Simulation summary

RuO2 (P42/mnm), B trapped at a vacancy of O by r2SCAN+rVV10 on rescaled r2SCAN geometries (remark: not checked against measurements; run without spin, though r2SCAN would give the crystal moments) → log10 of the vacancies per host atom needed to trap half of the B (100 °C) -2.7, log10 of the vacancies per host atom needed to trap half of the B (400 °C) -1.9, log10 of the vacancies per host atom needed to trap half of the B (800 °C) -1.5
ScAl (Pm-3m), B trapped at a vacancy of Al by PBEsol on rescaled r2SCAN geometries (remark: not checked against measurements) → log10 of the vacancies per host atom needed to trap half of the B (100 °C) -14.3, log10 of the vacancies per host atom needed to trap half of the B (400 °C) -8.3, log10 of the vacancies per host atom needed to trap half of the B (800 °C) -5.6
Ti2CN (I41/amd, #141), B bound to the C vacancy by RPBE on rescaled r2SCAN geometries (remark: not checked against measurements; the lone vacancy reconstructs, with one N atom moved from its own site to a site of C) → log10 of the vacancies per host atom needed to trap half of the B (100 °C) -42.3, log10 of the vacancies per host atom needed to trap half of the B (400 °C) -23.1, log10 of the vacancies per host atom needed to trap half of the B (800 °C) -14.2
Mo3Si (Pm-3n), B trapped at a vacancy of Mo by RPBE on rescaled r2SCAN geometries (remark: not checked against measurements) → log10 of the vacancies per host atom needed to trap half of the B (100 °C) -42.5, log10 of the vacancies per host atom needed to trap half of the B (400 °C) -23.8, log10 of the vacancies per host atom needed to trap half of the B (800 °C) -15.1
Au (Fm-3m), B trapped at a vacancy by PBEsol on rescaled r2SCAN geometries (remark: not checked against measurements) → log10 of the vacancies per host atom needed to trap half of the B (100 °C) -2.4, log10 of the vacancies per host atom needed to trap half of the B (400 °C) -1.7, log10 of the vacancies per host atom needed to trap half of the B (800 °C) -1.3